r2SCAN+rVV10 run on tetragonal MgSeO₄ (I4̄), substitutional Nb impurity at the Se site, substitution level 1/8 finished: calculated largest spacing between adjacent energy levels near the Fermi level = 4.314 eV, calculated E_gap (HOMO-LUMO) = 0.000 eV
r2SCAN+D3(BJ) run on rhombohedral LaSAt (R3̄m), substitutional As impurity at the S site, substitution level 1/8 finished: substitution energy = 3.4 eV